Computed values

Au2Ag7Ga2 (010) surface (C2/m), 8.0 Å thick layer by r2SCAN+SOC → electron work function 4.4 eV
LaPtRhGe2 (P4/nmm), (100) surface, 8.5 Å film by r2SCAN+SOC → electron work function 4.0 eV
FePt4 (100) surface (I4/m), 12.2 Å thick layer by DFT (LDA) → electron work function 5.5 eV
Co3PdNi2 (101) surface (P4/mmm), 9.8 Å thick layer by HISS → electron work function 4.3 eV